{"formula": "Si(100)(2×1)-H, one H atop each dimer atom", "case": "etch step H2O2(g) → H2O (near the surface, with no covalent bond to it) + O (on its neighbour Si and the site's own Si), with the surface's Si-Si (the named bond) parted (the first reaction of H2O2 near the Si-Si back bond of (*Si)2SiF2; once the site has reacted with 1 HF), in-plane supercell area: 1.18 nm2", "xc": "rev-vdW-DF2//r2SCAN+rVV10", "remark": "r2SCAN+rVV10 missed its lab check on barriers; another bond may react more easily", "activation energy from the adsorbed state [eV]": 0.37, "transition state energy with respect to the separated reactants [eV]": 0.09, "backward reaction barrier [eV]": 5.31, "overall energy barrier (largest energy rise from any state to any later state) [eV]": 0.37}